Simulation summary

[WC] hexagonal C2InNb4Sn [P-6m2] (remark: doubtful: it includes the strain energy of another functional's geometry): heat of formation = -0.52 eV per atom
[r²SCAN+D3(BJ)] monoclinic BGa3N2Sb2 [Pm]: heat of formation = -0.14 eV per atom
[optB88-vdW] rhombohedral Ge4IrNi2 [R-3m] (remark: doubtful: it includes the strain energy of another functional's geometry): heat of formation = -0.12 eV per atom
[DFT-PBEsol] tetragonal Au3SbSr4 [I4/mmm]: heat of formation = -0.77 eV per atom